Computed values

Sr₂FeScO₅ (strontium iron scandium oxide) in Cmc2₁ by r2SCAN+U -> electrons per atom (filled shells, Fe 3d) 5.7, band centre from the valence band top (filled shells, Fe 3d) -5.05 eV, electrons per atom (filled shells, Sc 3d) 1.2, band centre from the valence band top (filled shells, Sc 3d) -2.02 eV, electrons per atom (filled shells, O 2p) 5.2, band centre from the valence band top (filled shells, O 2p) -1.74 eV
PbOsO3 in Fd-3m by HSE -> sizes of the largest moments within atomic spheres (Os) 1.07 μB